With LAK on r²SCAN geometries, we obtain for a Zn atom (bonded to 4 O at 1.90 to 2.14 Å) in amorphous InGaZnO4 of low density (5.24 g/cm³) (defect-free, quenched sample 6) (remark: such values missed their lab check; a learned potential made the glass) a C_Q(⁶⁷Zn) of 31.3 MHz.